Computed values

* Pr2C2S (C2/m, no. 12): r²SCAN+rVV10 (remark: 4f moments left out) magnetic moment 0.00 Bohr magnetons per atom
* (100)-oriented Mn3Co4Si surface (I4/mmm, no. 139): r²SCAN work function 4.55 eV